Simulation summary

With r²SCAN, we obtain for CsCl-type YIn an enthalpy of formation of -0.60 eV per atom.
With r²SCAN+rVV10, we obtain for MgTiSb2O6 (space group R3, No. 146) an enthalpy of formation of -2.33 eV per atom.